Computed values

ScRuMoO₆ (scandium ruthenium molybdenum oxide) (C2); r²SCAN (remark: the magnetic order is undecided); max. atomic moment: 0.64 Bohr magnetons; saturation magnetic polarisation J_s: 0.00 T; energetic preference for ferromagnetism over the lowest-lying alternative ordering: -1 meV per magnetic atom
CrTeI (R3m); r2SCAN+rVV10; V/N: 29.6 A^3/atom
CsBPO₄F (P3); HSEsol; magnetization M: 0.00 μB/atom
Cs₃K₇BaSb₄ (cesium potassium barium antimonide) (R3m); r²SCAN; shear modulus: 10 GPa; tensile modulus: 25 GPa
ordered Cs₀.₇₅Na₀.₂₅Ge (Pnma); HSE06; calculated min. direct gap: 1.73 eV; calculated band-gap energy (incl. SOC): 1.71 eV; crystallographic density D_x: 3.82 g/cm³; decomposition energy (negative if stable): -3 meV/atom
KBe₅Al₄B₁₁O₂₈ (P2); r²SCAN; V/N: 8.0 A^3/atom
YAu₄P₂F (C2/m); r2SCAN+rVV10; crystallographic density D_x: 10.06 g/cm³; E_coh per atom: 4.37 eV atom⁻¹; density of states at the Fermi energy: 0.042 per eV per atom
antifluorite Li₂Se, start: r²SCAN; GW (G0W0 from r2SCAN); calculated band-gap energy: 4.95 eV
V-Al compound V₃Al (Cmcm); r2SCAN+rVV10; V/N: 13.7 A^3/atom
MgCo₂Be₈Si (magnesium cobalt beryllium silicide) (P3m1); r²SCAN; calculated band-gap energy: 0.00 eV
Sn₂TaO₆ (tin tantalum oxide) (P2₁/c); r2SCAN+rVV10; E_form: -2.37 eV atom⁻¹
HfFe3Ag2As4 (R-3m); r2SCAN+rVV10 (remark: the magnetic order is undecided); magnetization M: 0.64 μB/atom
monoclinic TlGaSe2 (C2/c), (112) surface; r2SCAN+rVV10 (remark: perhaps lowered by a distortion); surface formation energy: 0.38 J/m^2
MnAlGe₂ (manganese aluminum germanide) (Cmcm), double counting: fixed, bands: pbesol, kelvin: 600; PBEsol+DMFT at 600 K with a fixed double counting, paramagnetic; DMFT bandgap E_g in the PM phase: 0.0 eV; m*/m_band (DMFT): 2.24; DMFT Sommerfeld coefficient per mole of formula units: 8.6 mJ/(mol K²); largest long-lived local moment of the paramagnet along a single axis from dynamical mean-field theory: 0.76 Bohr magnetons; largest DMFT instantaneous on-site magnetic moment (z component): 2.06 Bohr magnetons
In₂Sn₃Si₂ (indium tin silicide) (P1); r²SCAN; E_form: 0.08 eV atom⁻¹
Li₃AlN₂ (lithium aluminum nitride) (Ia3̄); HSE06; calculated min. direct gap: 4.15 eV; vs experiment: band gap = 4.4 eV (direct)
Ag₄(SeO₃)Se (P2₁3), spin-unpolarized; HSE06; V/N: 18.4 A^3/atom
Cu₃InO₆ (copper indium oxide) (C2/m); r²SCAN; calculated band-gap energy: 0.00 eV
ordered MnHg₀.₅Cd₀.₅ (I4/mmm); r²SCAN; E_form: 0.05 eV atom⁻¹
BaRh₂Ge₂As₄ (P3̄m1); r²SCAN; crystallographic density D_x: 7.11 g/cm³; decomposition energy (negative if stable): 240 meV/atom; E_coh per atom: 3.99 eV atom⁻¹; density of states at the Fermi energy: 0.47 per eV per atom
CaNiN (calcium nickel nitride) (P4₂/mmc), (001) slab, spin-unpolarized; PBEsol; surface formation energy: 1.43 J/m^2
SrF₂ (strontium fluoride) (P4/nmm), (201) slab; r²SCAN; surface formation energy: 0.56 J/m^2; vs experiment: SrF2 (fluorite, Fm-3m): surface energy = 0.356 J/m² (controlled cleavage)
NbPt₃Si (niobium platinum silicide) (P4̄m2); r²SCAN; crystallographic density D_x: 14.56 g/cm³; decomposition energy (negative if stable): 252 meV/atom; E_coh per atom: 6.16 eV atom⁻¹; density of states at the Fermi energy: 0.49 per eV per atom
ordered In₀.₈Al₀.₂N (I4̄m2); r²SCAN; crystallographic density D_x: 6.33 g/cm³; decomposition energy (negative if stable): 288 meV/atom; E_coh per atom: 3.83 eV atom⁻¹; density of states at the Fermi energy: 0.03 per eV per atom
SrCu₂RhN₃ (strontium copper rhodium nitride) (P4/nmm); r²SCAN; magnetization M: 0.00 μB/atom
Zn₂PN₃ (Imm2); r²SCAN; E_form: -0.46 eV atom⁻¹
MgTi₅Cr₆Ge₆ (magnesium titanium chromium germanide) (Amm2); r²SCAN; shear modulus: 76 GPa; tensile modulus: 185 GPa
Cu₂Mo₂O₅ (copper molybdenum oxide) (R3̄m); r²SCAN; V/N: 11.4 A^3/atom
ErHfZnSi₂ (erbium hafnium zinc silicide) (Pmm2); r²SCAN (remark: 4f levels left out); calculated band-gap energy: 0.00 eV
Pd-Ga-Al compound PdGaAl (P4/nmm); r²SCAN; magnetization M: 0.00 μB/atom
Mg₂Fe₂Se₅ (magnesium iron selenide) (P2/c); r2SCAN+rVV10; E_form: -0.81 eV atom⁻¹
4H-SiC (P63mc); AFQMC on cohesion (against r2SCAN); auxiliary-field quantum Monte Carlo correction to the cohesive energy: 0.03 eV atom⁻¹